{"compound": "Mg2Rh2Al", "space_group": "P4/mbm", "system": "Cd substituting for Mg, 1 in 12", "method": "SOGGA", "density of states within about 0.4 eV of the Fermi level [states/eV per atom]": 0.272}
{"compound": "tetragonal La2RhBi4", "space_group": "P-4m2, No. 115", "method": "r²SCAN+SOC", "density of states within about 0.4 eV of the Fermi level [states/eV per atom]": 0.684}
{"compound": "hexagonal BaAuCu", "space_group": "P-6m2, No. 187", "method": "HISS", "remark": "doubtful", "density of states within about 0.4 eV of the Fermi level [states/eV per atom]": 0.325}
{"compound": "rhombohedral Zr3VSe8", "space_group": "R-3m, No. 166", "method": "rVV10", "density of states within about 0.4 eV of the Fermi level [states/eV per atom]": 0.407, "spin polarisation near the Fermi level [%]": 64.85, "largest spin moment on one atom [μB]": 1.264}
{"compound": "orthorhombic La2Cu3Ga", "space_group": "Fmmm, No. 69", "system": "Pd_Cu (site 2 of 2), 8.33% Pd", "method": "DFT (PBEsol)", "density of states within about 0.4 eV of the Fermi level [states/eV per atom]": 0.785}
{"compound": "trigonal Ba3Sc2NbO9", "space_group": "P-3m1, No. 164", "system": "Vac_Ba (q = 0) (site 1 of 2), 30-atom cell", "method": "AM05", "density of states within about 0.4 eV of the Fermi level [states/eV per atom]": 0.710}
{"compound": "tetragonal Sc2TiMnSi2", "space_group": "P-4m2, No. 115", "system": "Fe_Mn, 1 in 4", "method": "DFT (PBEsol)", "density of states within about 0.4 eV of the Fermi level [states/eV per atom]": 0.847, "spin polarisation near the Fermi level [%]": -4.41, "net spin moment of the cell [μB]": 1.841, "largest spin moment on one atom [μB]": 1.353}
{"compound": "trigonal Nb2Pt3S6Se4", "space_group": "P3m1, No. 156", "system": "Pt_S (q = 0) (site 3 of 6), 45-atom cell", "method": "optB88-vdW", "density of states within about 0.4 eV of the Fermi level [states/eV per atom]": 0.333}
{"compound": "LiBa5Nb4O15", "space_group": "R-3m", "system": "neutral O vacancy (site 3 of 3), 25-atom cell", "method": "hybrid DFT (HSE06)", "density of states within about 0.4 eV of the Fermi level [states/eV per atom]": 0.147}
{"compound": "ScIn", "space_group": "P4/mmm", "system": "neutral Sc-on-In antisite, 32-atom cell", "method": "hybrid DFT (HSE06)", "density of states within about 0.4 eV of the Fermi level [states/eV per atom]": 0.680}
{"compound": "6R-TaSe2", "space_group": "R3m, No. 160", "system": "P_Se (site 4 of 4), 25% P", "method": "HSE06+D3(BJ)", "density of states within about 0.4 eV of the Fermi level [states/eV per atom]": 0.322}
{"compound": "monoclinic Hf2CoNiSi4", "space_group": "Pm, No. 6", "method": "hybrid DFT (HSE06)", "density of states within about 0.4 eV of the Fermi level [states/eV per atom]": 0.260}
{"compound": "trigonal Rh2Pt", "space_group": "P-3m1, No. 164", "system": "Vac_Pt (q = 0), 27-atom cell", "method": "hybrid DFT (HSE06)", "density of states within about 0.4 eV of the Fermi level [states/eV per atom]": 0.976}
{"compound": "tetragonal Cr3B2", "space_group": "P4/mbm, No. 127", "system": "H_i (q = 0), 30-atom cell", "method": "WC", "density of states within about 0.4 eV of the Fermi level [states/eV per atom]": 0.772}
{"compound": "hexagonal TiCoSi", "space_group": "P-62m, No. 189", "system": "Hf_Ti, 1 in 9", "method": "optPBE-vdW", "remark": "doubtful: the average over energy may be far from the value at the Fermi level itself, and can even change the other way", "density of states within about 0.4 eV of the Fermi level [states/eV per atom]": 0.716}
{"compound": "Ba2Au4Ga3Sn", "space_group": "P-4m2", "system": "neutral Ga vacancy (4-fold site), 30-atom cell", "method": "HISS", "density of states within about 0.4 eV of the Fermi level [states/eV per atom]": 0.377}
{"compound": "tetragonal Pd5InSe", "space_group": "P4/mmm, No. 123", "system": "Te_Se, 1 in 4", "method": "r²SCAN-L", "density of states within about 0.4 eV of the Fermi level [states/eV per atom]": 0.418}
{"compound": "monoclinic La2Ru2Ga", "space_group": "C2/c, No. 15", "method": "TM", "density of states within about 0.4 eV of the Fermi level [states/eV per atom]": 0.715}
{"compound": "trigonal RaCoTeO6", "space_group": "P312, No. 149", "method": "LAK", "density of states within about 0.4 eV of the Fermi level [states/eV per atom]": 0.306, "spin polarisation near the Fermi level [%]": -98.53, "largest spin moment on one atom [μB]": 0.705}
{"compound": "orthorhombic CaPd3Si2", "space_group": "Imm2, No. 44", "system": "Al_Si (site 2 of 2), 1 in 12", "method": "BEEF-vdW", "density of states within about 0.4 eV of the Fermi level [states/eV per atom]": 0.366}
{"compound": "monoclinic HfSnS3Te", "space_group": "Cm, No. 8", "system": "S_Te (q = 0) (next to 3 Hf), 24-atom cell", "method": "r²SCAN+D3(BJ)", "density of states within about 0.4 eV of the Fermi level [states/eV per atom]": 0.062}
{"compound": "D019 Ti3In", "space_group": "P63/mmc", "system": "Bi substituting for Ti, 1 in 18", "method": "v2-sregTM", "remark": "doubtful: the average over energy may be far from the value at the Fermi level itself, and can even change the other way", "density of states within about 0.4 eV of the Fermi level [states/eV per atom]": 1.203}
{"compound": "trigonal InAl5N3P3", "space_group": "P3m1, No. 156", "method": "PBEsol+D3(BJ)", "density of states within about 0.4 eV of the Fermi level [states/eV per atom]": 0.097}
{"compound": "triclinic Mo2CoAl9", "space_group": "P1, No. 1", "system": "Al_Mo (q = 0) (next to 9 Al and 3 Co), 36-atom cell", "method": "hybrid DFT (HSE06)", "density of states within about 0.4 eV of the Fermi level [states/eV per atom]": 0.161, "spin polarisation near the Fermi level [%]": 4.23, "net spin moment of the cell [μB]": 4.544, "largest spin moment on one atom [μB]": 1.646}
{"compound": "Hf3CN2", "space_group": "P4/mmm", "system": "Zr substituting for Hf (next to 2 C and 4 N), 1 in 24", "method": "DFT (r2SCAN)", "density of states within about 0.4 eV of the Fermi level [states/eV per atom]": 0.241}
{"compound": "trigonal Zr3S3Se2Te", "space_group": "P3m1, No. 156", "system": "Sb_Zr (next to 6 S), 1 in 12", "method": "r²SCAN+D3(BJ)", "density of states within about 0.4 eV of the Fermi level [states/eV per atom]": 0.122}
{"compound": "tetragonal ordered Ta0.625Nb0.375C", "space_group": "P4/mmm, No. 123", "method": "SOGGA", "density of states within about 0.4 eV of the Fermi level [states/eV per atom]": 0.326}
{"compound": "tetragonal La2MnPt4Si3", "space_group": "P-4m2, No. 115", "system": "Co_Mn, 1 in 4", "method": "DFT (r2SCAN)", "remark": "not the ground state", "density of states within about 0.4 eV of the Fermi level [states/eV per atom]": 0.526, "spin polarisation near the Fermi level [%]": -6.93, "net spin moment of the cell [μB]": 14.86, "largest spin moment on one atom [μB]": 4.010}
{"compound": "monoclinic YRhBi2", "space_group": "C2/m, No. 12", "method": "DFT (r2SCAN)", "remark": "doubtful: the cells may differ in a second way, such as a distortion that only some of them made, so their differences needn't come from the stated change", "density of states within about 0.4 eV of the Fermi level [states/eV per atom]": 0.678}
{"compound": "trigonal Ta5Nb3C2N2", "space_group": "P3m1, No. 156", "system": "Vac_N (q = 0) (next to 6 Ta), 48-atom cell", "method": "hybrid DFT (HSE06)", "density of states within about 0.4 eV of the Fermi level [states/eV per atom]": 0.370}
{"compound": "V7Zn", "space_group": "R-3m", "system": "neutral V vacancy (next to 7 V and 1 Zn), 32-atom cell", "method": "HSEsol", "density of states within about 0.4 eV of the Fermi level [states/eV per atom]": 0.806}
{"compound": "cubic Cr2GaSe4", "space_group": "Fd-3m, No. 227", "system": "Ar_i (q = 0), 28-atom cell", "method": "r²SCAN+rVV10", "density of states within about 0.4 eV of the Fermi level [states/eV per atom]": 0.227, "spin polarisation near the Fermi level [%]": 66.49, "net spin moment of the cell [μB]": 25.4, "largest spin moment on one atom [μB]": 3.270}